Computed values

When SrIr₆SiSb₃ (P6̄m2, #187) is calculated with DFT-r2SCAN, the real relative permittivity (n² − k²) at 633 nm is 11 and the absorptive part ε_2 of the complex permittivity for 633 nm light is 21.